Simulation summary

NbCl* → Nb* + Cl* on Si-terminated NbSi2(10-12) by optB88-vdW//rev-vdW-DF2 (remark: the same calculation in rev-vdW-DF2 missed its lab check) => activation energy (Ea) relative to the adsorbed reactant state 1.22 eV
reaction of [Cu(H2O)4]⁺ with C5H7O2⁻ in water yielding dissolved [Cu(C5H7O2)(H2O)] plus 3 H2O, ligand, in any protonation state: acetylacetonate by PBE0-D3(BJ)/SMD//B3LYP-D4 with 12 explicit outer waters (remark: the same calculation in ωB97M-V/SMD missed its lab check; the method's mean absolute error on like measurements is 2.2 log units) => log10 K_assoc at T = 25 °C 7.5
α-cristobalite SiO2(101) with 4.9 single silanols per nm², etch step (*O)3SiF + CHF3(g) → (*O)2SiF2 + *OCHF2 (CHF3 breaking the Si-O back bond), 1.63 nm² cell by transition-state theory on r2SCAN+rVV10 (remark: this method missed its lab check on barriers) => log10 of the elementary-step rate per free surface site in s⁻¹ from the gas at p = 1 Torr and T = 25 °C -39.6, log10 of the elementary-step rate per free surface site in s⁻¹ from the gas at p = 1 Torr and T = 250 °C -21.9, log10 of the elementary-step rate per free surface site in s⁻¹ from the gas at p = 1 Torr and T = 600 °C -12.2, base-10 logarithm of the first-order rate constant in s⁻¹ for reaction of the adsorbed reactant at 25 °C -34.7, base-10 logarithm of the first-order rate constant in s⁻¹ for reaction of the adsorbed reactant at 250 °C -14.7, base-10 logarithm of the first-order rate constant in s⁻¹ for reaction of the adsorbed reactant at 600 °C -4.0
gaseous SnCl(OEt), name: chloro(ethoxo)tin by ωB97M-V//ωB97X-D3(BJ) (remark: not checked against measurements) => vertical ionization energy 9.88 eV, adiabatic ionization energy 9.17 eV, vertical electron affinity 0.81 eV, adiabatic electron affinity 1.07 eV, anion vertical detachment energy 1.25 eV
bare (111) face of copper, inhibitor layer of trichloro(propyl)silane (bound by Si(nPr)Cl3 → SiC3H7Cl2* + Cl*), lateral cell area 1.48 nm², 0.7 molecules per square nanometre by r2SCAN+rVV10 => work function Φ 4.71 eV
gas-phase reaction Ta(NEt)F3 → Ta(NEt)F2 + F by a collision-limit estimate on CCSD(T)//PBE0-D3(BJ) (remark: not checked against measurements) => upper bound on log10(k∞/s⁻¹) at 200 °C -51.2, upper bound on log10(k∞/s⁻¹) at 300 °C -39.3, upper bound on log10(k∞/s⁻¹) at 400 °C -30.9
As on Ga's site with added H near the interface of Al2O3 on As-terminated In0.5Ga0.5As(001), d = 8.3 Å into In0.5Ga0.5As, interface 1: upper As-term. In0.5Ga0.5As(001)/Al2O3 by r²SCAN (remark: one site in one model; one charge is only metastable; the passivant doesn't stay bonded at the defect; the same calculation in HSE06 missed its lab check) => (+1/0) charge transition level above the VBM of In0.5Ga0.5As 0.51 eV, (+1/-1) charge transition level above the VBM of In0.5Ga0.5As 0.45 eV
gaseous BeI, name: beryllium monoiodide by ωB97M-V without VV10//ωB97X-D3(BJ) (remark: not checked against measurements) => isotropic static electronic polarizability 9.20 Å3
low-density amorphous InGaZnO4 (5.53 g/cm³), Zn atom (bonded to 5 O; 2.62 Å from the defect) at interstitial H (charge -1; as H on metal; nearest metals Zn at 1.6 Å, Zn at 2.0 Å, Zn at 2.6 Å, Ga at 3.1 Å and Ga at 3.2 Å) by HSE06 on r2SCAN geometries (remark: such values missed their lab check; a learned potential made the glass; usually not the lowest form at this charge) => ⁶⁷Zn quadrupolar coupling constant C_Q -26.5 MHz
Si2N2O glass, reaction Si-N + NH3 → Si-NH2 + H-N of one molecule with one Si-N bond, single 1.79 Å bond picked for low TS energy, attacked Si 4-fold coordinated by N, leaving N 3-fold coordinated by Si with its other bonds at 93° and 156° to this one by rev-vdW-DF2 on r2SCAN+rVV10 geometries (remark: the same calculation in r2SCAN+rVV10 missed its lab check on reaction energies; a learned potential made the glass) => reaction energy relative to the gas-phase molecule and the pristine glass (negative = exothermic) -0.35 eV
bare C54-TiSi2(001) slab, reaction RuCpEt(CO)2 → Ru(C5H5)(CO)2* + Et* (RuCpEt(CO)2 = dicarbonyl(cyclopentadienyl)(ethyl)ruthenium), surface cell area 1.57 nm², p = 10 Pa by transition-state theory on rev-vdW-DF2//r2SCAN+rVV10 (remark: this method missed its lab check on sticking probabilities; a higher saddle may lie on the way; includes a rearrangement of the surface; the adsorbed molecule has a nearly broken bond; the slab has a lower form; with estimated vibrations) => log10[k(250 °C)/s⁻¹] for the adsorbed precursor state reacting 1.6
pseudomorphic V film on Al(111) by r2SCAN+rVV10 (remark: this method missed its lab check on wetting) => formation energy per atom of monolayer 1 relative to the unstrained bulk metal (negative = wetting) 0.80 eV, energy change per atom on transferring metal from its unstrained bulk to monolayer 2 -0.12 eV, energy change per atom on transferring metal from its unstrained bulk to monolayer 3 0.11 eV, surface energy change Δγ at 1 ML, with the film metal referenced to its bulk 1.86 J m⁻², binding energy per atom of the first monolayer relative to free atoms (positive = bound) 4.11 eV, subsurface burial energy of the first monolayer, per atom (negative if burial is favored) -1.03 eV
intermediate in the formation of Nb(NH2NH)Cl4 and HCl from NbCl5 and N2H4 by vapor-phase protonolysis, on the singlet surface, old H-N bond retained and new Nb-N bond formed, other reacting bonds absent by ωB97X-D3(BJ) => distance between the Nb and Cl atoms whose bond is broken in the reaction 4.29 Å, MBO of the Nb–Cl bond that breaks in the reaction 0.04, distance between the H and N atoms whose bond is broken in the reaction 1.07 Å, MBO of the H–N bond that breaks in the reaction 0.78, Nb-N bond distance (bond that forms during the reaction) 2.16 Å, Mayer bond order for the niobium–nitrogen bond established in the course of the reaction 1.23
a free-standing (100) film of 6 cation layers cut from polar orthorhombic (Pca21) HfO2, polar axis c, 1×2 cell, bare, doped with 2 La for Hf and 1 O vacancy per 51 Å² cell, dopants in the outermost cation layer by r2SCAN+rVV10 (remark: not checked against measurements; the doped film is only metastable) => mean effective coordination number (ECoN) of La 5.05, mean lanthanum bond length ⟨d⟩ 2.380 Å, average atoms-in-molecules (AIM) charge on lanthanum 2.13 e, La–La NN distance 4.32 Å, closest La-to-O-vacancy distance 2.03 Å, average change in the vectors between bonded atoms far from any dopant 0.05 Å
solid Ti(C11H23N2)2Cl2 (C11H23N2 has SMILES CCCCC(=NC(C)C)[N-]C(C)C), molecular crystal, space group Pccn, 4 formula units per primitive cell by r2SCAN+rVV10//rev-vdW-DF2 (remark: the same calculation in rev-vdW-DF2 missed its lab check on differences between like compounds) => ΔE_sub (static, no vibrations) 169.7 kJ mol⁻¹, heat of sublimation at 298 K (approximated as static energy − 2RT) 164.7 kJ mol⁻¹
bare (0001) face of ruthenium, (2,4-dimethylpentadienyl)(ethylcyclopentadienyl)ruthenium adsorbed on a full inhibitor layer of butanal (bound by butanal → C4H7O* + ½ H2; 3.8 per nm²), surface cell area 1.57 nm², p = 10 Pa by transition-state theory on rev-vdW-DF2//r2SCAN+rVV10 (remark: not checked against measurements; with estimated vibrations) => log10 of the fractional coverage of physisorbed or chemisorbed intact molecules in equilibrium with the gas at 250 °C, not counting reactions -10.0